Calculations on a (100) slab of perovskite barium zirconium sulfide (Pnma) (3.5 Å thick film) with HSE06@PBE yield an ionization potential of 5.4 eV.

With PBEsol, we obtain for a (112̄0) slab of In₂PSb (P3m1) (8.7 Å thick film) an electron affinity of 3.9 eV.